Simulation summary

r2SCAN run on HfZr3Se2S6 in C2 finished: mean distance from S to its 3 nearest neighbours = 2.557 Å, mean distance from Se to its 3 nearest neighbours = 2.626 Å
r2SCAN run on HfZr3Se7S in C2, monoclinic finished: mean distance from S to its 3 nearest neighbours = 2.528 Å, mean distance from Se to its 3 nearest neighbours = 2.670 Å